DFT results

Crystal & Symmetry & Case & Theory & Result & lab value \\
\hline
Sn2GeO6 & #136 & temperature: 300 & Boltzmann equation in PET-MAD, on a structure that the potential relaxed and DFT didn't & relative weight of the Wigner coherence term in κ_lat at room temperature (BTE with an ML interatomic potential) 1.38 %; fraction of the scattering of heat-carrying phonons arising from four-phonon (4ph) processes at room temperature in a Boltzmann transport calculation with a machine learning interatomic potential (MLIP) 3.3 %; phonon mean free path at 50% cumulative lattice thermal conductivity at room temperature (BTE, machine-learning potential) 68.7 nm; a-axis lattice thermal conductivity at room temperature (BTE, machine-learned potential) 27.30 W/m·K; bb component of the lattice thermal conductivity tensor at room temperature (BTE with MLIP force constants) 27.30 W/m·K; lattice thermal conductivity along [001] at room temperature obtained by solving the BTE with MLIP force constants 29.84 W/m·K & - \\
RbK3O & #51 & - & PBEsol & volume per atom 53 Å³/atom & - \\
rock-salt MgS & #225 & - & r²SCAN+rVV10 & shear elastic modulus 59 GPa; elastic modulus 143 GPa & - \\
Sr2La2Ge2O9 & #14 & - & r²SCAN & shear elastic modulus 43 GPa; elastic modulus 112 GPa & - \\
Tl2InSbSe4 & #166 & (0001) surface & r²SCAN & surface energy γ 0.2 J m⁻² & - \\
MnZnAl3Sb3Te2 & #160 & gap: HSE06, wavelength: 248, thickness: 500 & r²SCAN+rVV10 with independent particles and HSE06's gap & α at λ = 248 nm 143.75 per μm; maximum theoretical power conversion efficiency (PCE) of a solar absorber layer 500 nm thick 17.5 %; high-frequency dielectric constant ε_∞ in the independent-particle approximation 8.83 & - \\
Li2PtSi3 & #194 & (10-12) surface & r²SCAN & surface energy γ 1.1 J m⁻² & - \\
BeSiS3 & #20 & bands: hse06, direction: fastest, kelvin: 300, field: 20, length: 50 & ensemble Monte Carlo (on r²SCAN's valleys corrected by HSE06) & peak electron drift velocity 1.23 10⁷ cm/s; electric field to reach 90% of the maximum electron drift velocity 91 kV/cm; electron drift velocity reduction from E_peak to 2E_peak 6 %; drift velocity of electrons in an electric field of 20 kV/cm 0.55 10⁷ cm/s; electron ⟨E⟩ at 20 kV/cm 0.054 eV; mean electron velocity over the first 50 nm of travel (E = 20 kV/cm) 0.48 10⁷ cm/s & - \\
La3Ga2AlCr2O12 & P1 & - & r²SCAN & volume per atom 11 Å³/atom & - \\
ordered Sc0.1Al0.9N & #156 & - & HSE06 & calculated band gap 4.2 eV & - \\
Mg4RhCu6P6 & #229 & - & PBEsol & heat of formation -0.4 eV atom⁻¹ & - \\
FeCoNiCu & #47 & - & r²SCAN & maximum local magnetic moment 3.08 Bohr magnetons; magnetisation μ_0M 1.45 T; absolute value of the spin polarization at E_F 60 %; min(E_non-FM) − E_FM 101 meV per magnetic atom & - \\
RhH3 & #63 & - & r²SCAN+rVV10 & mass density 6.40 g/cm³; E_coh per atom 3.17 eV atom⁻¹; density of states at the Fermi level 0.164 per eV per atom & - \\
PtHfS4 & P2/m & - & r²SCAN+rVV10 & net magnetic moment μ 0.0 Bohr magnetons per atom & - \\
Pt3Te4 & #164 & - & r²SCAN+rVV10 & net magnetic moment μ 0.0 Bohr magnetons per atom & - \\
Ca11Bi2O11 & #53 & - & r²SCAN, for the best-conducting or the mean polarisation & interband onset energy (interband ε₂ = 1, best-conducting or average polarisation) 0.37 eV & - \\
NaNi4O5 & C2/m & - & r²SCAN & shear elastic modulus 97 GPa; elastic modulus 246 GPa & - \\
Ho4CSe3 & #65 & - & anisotropic Eliashberg theory in r²SCAN & superconducting transition temperature from anisotropic Eliashberg theory with the r2SCAN functional 0.2 K & - \\
KNaGa2Bi2Sb6 & #31 & (110) surface & r²SCAN+rVV10 & surface energy γ 0.6 J m⁻² & - \\
CoRu3B6 & #156 & - & PBEsol & calculated band gap 0.0 eV & - \\
RbAg3Au2 & #63 & - & r²SCAN & net magnetic moment μ 0.0 Bohr magnetons per atom & - \\
PbAs2Te4 & #15 & (22-1) surface & r²SCAN+rVV10 & surface energy γ 0.3 J m⁻² & - \\
CdSnN2 & Pna21 & - & r²SCAN+rVV10 & volume per atom 15 Å³/atom & - \\
LiPtAl2 & #225 & (110) surface & PBEsol & WF 3.9 eV & - \\
AgCu2PSe4 & #31 & - & r²SCAN & mass density 5.54 g/cm³; energy above the lowest-energy combination of other phases 0 meV per atom; E_coh per atom 3.21 eV atom⁻¹ & - \\
CdZnSb2 & Pca21 & - & r²SCAN & heat of formation -0.1 eV atom⁻¹ & - \\
PdF2-type MgF2 & - & (221) surface & r²SCAN & surface energy γ 0.8 J m⁻² & - \\
Zn16Zr15TiN32 & #6 & - & r²SCAN & piezoelectric coefficient e_33 along the direction of its maximum 2.12 C/m2; highest longitudinal piezoelectric charge constant 38.2 pC/N; largest g_33 over all crystal orientations 163.8 mV m/N; highest piezoelectric charge constant in shear 44.7 pC/N; hydrostatic piezoelectric charge coefficient 9.8 pC/N; maximum electromechanical coupling coefficient k_t² 17.5 % & - \\
Tb5O4F7 & #39 & - & r²SCAN & heat of formation -4.3 eV atom⁻¹ & - \\
Y4ZrRu2N & #15 & (100) surface & r²SCAN & surface energy γ 1.4 J m⁻² & - \\
TiO2(B) & #12 & - & HSE06 & calculated band gap 4.4 eV & band gap = 3.0 eV (TiO2 (B), n-type) \\
Zn2AuInTe4 & #121 & - & HSE06 & calculated min. direct gap 1.01 eV & - \\